bond scission of adsorbed CH₂C(C)C(C)CH₂O that gives CH₂C(C)C(C)CHO* and H* on ruthenium (0001) / rev-vdW-DF2 (remark: not checked against measurements) / reaction energy relative to isolated adsorbed species, without coadsorbate interactions: -0.28 eV
cyclo[C(CHCH)CHCHCHCH]* → cyclo[C(CCH)CHCHCHCH]* + H* on Mo(110) / r2SCAN+rVV10//rev-vdW-DF2 (remark: not checked against measurements) / reaction energy relative to isolated adsorbed species, without coadsorbate interactions: -0.46 eV